{"compound": "Ho3LiGe2O8F2", "space_group": "C2/c", "system": "O-on-F antisite defect (OF), growth conditions giving the lowest defect formation energy", "method": "r2SCAN with HSE06 band edges", "formation energy with Fermi level at valence band top (charge +1) [eV]": 0.08, "formation energy with Fermi level at valence band top (charge 0) [eV]": 1.44, "formation energy with Fermi level at valence band top (charge -1) [eV]": 3.54}